| Compound | Space group | Theory | Incompressibility [GPa] |
|---|---|---|---|
| tetragonal HfMoN | P4/nmm, no. 129 | r²SCAN | 268 |